Simulation summary

Crystal  Space group  Functional  Energy relative to the composition-weighted average of Be₂CdZnTe₄ and Be₂CdZnSe₄ in their Cm forms [meV per atom]
Be2CdZnTe2Se2  Cm  revPBE+D3  23.24